HSE12s run on rhombohedral BaGdO₃ (101̄0) surface (R3̄c), 7.1 Å slab finished: net magnetization = 1.20 μ_B/atom
SevenNet-l3i5 (machine-learned potential) run on monoclinic In₅Te₆ (C2/m), Cᵢ (q = 0), in the indium-rich limit, using a cell of 33 atoms finished: energy of formation = 3.02 eV
HISS+SOC run on trigonal Ca₆Sn₂O (P3̄m1) (remark: doubtful) finished: calculated largest energy gap near the Fermi level = 0.320 eV, calculated HOMO-LUMO gap = 0.320 eV
DFT (PBEsol) run on orthorhombic In₆AsSb₅ (Amm2), In(Sb) (q = 0) (next to 6 In and 2 Sb), 24-atom host supercell, chemical potentials taken from the elemental phases finished: energy of formation = 0.22 eV
DFT (PBEsol) run on Y2PdAg (P4/mmm), (110) surface, 19.8 Å film finished: surface energy σ = 1.07 J m-2
DFT (PBEsol) run on tetragonal ordered Hf₀.₂₅Zr₀.₇₅O₂ (P422) finished: volume per atom = 11.0 A^3/atom
HSE06 hybrid DFT run on hexagonal Co₃Zn (112̄0) surface (P6̄m2), 3.8 Å slab (remark: doubtful: the cells may be in different spin or electronic states, so their differences needn't come from the stated change) finished: average DOS within approximately ±0.2 eV of the Fermi level = 0.250 states/eV per atom, electron spin polarization in an energy window around EF = -0.25 %, highest spin moment of any atom = 2.309 μB
MS1 run on monoclinic RbTlS (110) surface (C2/m), 16.8 Å slab finished: ionization energy = 3.68 eV
r2SCAN+D3(BJ) run on monoclinic NbMo₃S₃Se₅ (Cm), Cl(S) (next to 2 Mo and 1 Nb), site fraction 1/6 finished: cell length a = 26.07 Å, lattice constant b = 3.295 Å, lattice parameter c = 5.695 Å, average distance from the dopant site to its 3 nearest neighbors = 2.488 Å, change in cell volume per atom = 0.220 %
DFT (PBEsol) run on orthorhombic strontium zinc oxide (SrZnO₂) (Pna2₁) finished: Debye temperature ΘD from the average sound velocity = 260.5 K
SOGGA11 run on BaCuSi (P213) finished: average DOS within approximately ±0.4 eV of the Fermi level = 0.549 states/eV per atom
WC run on BeZnS₂, (010) slab, film thickness ca. 12 Å, Miller–Bravais indices {10-10} in the underlying hexagonal lattice finished: calculated electronic band gap = 3.02 eV
PET-MAD-S 1.6 (machine-learned potential) run on cubic NaTl₂AlF₆ (Fm3̄m) (remark: without LO-TO splitting) finished: maximum zone-center phonon frequency (no LO-TO splitting) = 551 cm^-1
r2SCAN meta-GGA run on monoclinic Pt₄Mg₅Ga (C2/m) finished: average DOS within approximately ±0.4 eV of the Fermi level = 0.395 states/eV per atom, energy relative to the composition-weighted average of Pt₂Mg₃ and Pt₂Ga₃ in their P3̄m1 forms = -15.21 meV per atom
HSE06+D3(BJ) run on triclinic AuPSe₄ (P1̄), Ge(P), site fraction 1/6 finished: calculated largest energy gap near the Fermi level = 1.300 eV, calculated HOMO-LUMO gap = 0.000 eV
DFT (PBEsol) run on Pb3Zn2S5 (C2/m), neutral Pb-on-Zn antisite, 30-atom cell, from the pure elements finished: energy of formation = 0.02 eV
HSE06 hybrid DFT run on monoclinic Zn₂Sn₂P₃Sb (C2), Si(Sb), site fraction 1/4 (remark: doubtful: it includes the strain energy of another functional's geometry) finished: substitution energy = 1.40 eV
DFT-LDA run on trigonal Mg₃RhPt₂ (101̄0) surface (P3̄m1), 11.4 Å slab (remark: doubtful: it includes the strain energy of another functional's geometry) finished: surface energy σ = 2.03 J m-2
PBEsol+DMFT run on tetragonal Y₂FeIr₄P₃ (P4̄m2), Cr(Fe), site fraction 1/4 finished: largest paramagnetic-state d-shell local moment at long times = 2.138 μB, largest instantaneous d-shell magnetic moment = 2.472 μB
HSE06 hybrid DFT run on CaAu3Sn3 (P21/m), (010) surface, 7.0 Å film finished: average DOS within approximately ±0.2 eV of the Fermi level = 0.235 states/eV per atom
PET-OMat-S (machine-learned potential) run on tetragonal Pt₅NiP (P4/mmm), Fe(Ni), site fraction 1/4 finished: substitution energy = -0.72 eV
DFT (PBEsol) run on Rb2PdPtO4 (Amm2), (010) surface, 12.1 Å film finished: average DOS within approximately ±0.2 eV of the Fermi level = 0.778 states/eV per atom
HISS run on tetragonal Ta₂VO₆ (P4₂/mnm), Te(Ta), doped with 12.5% tellurium (remark: not the ground state; doubtful: the cell isn't fully relaxed) finished: calculated largest energy gap near the Fermi level = 2.044 eV, calculated HOMO-LUMO gap = 2.044 eV, net spin magnetisation per cell = 11 μB, highest spin moment of any atom = 2.419 μB
r2SCAN meta-GGA run on monoclinic VTaO₄ (001) surface (P2₁/c), 7.5 Å slab finished: highest spin moment of any atom = 1.680 μB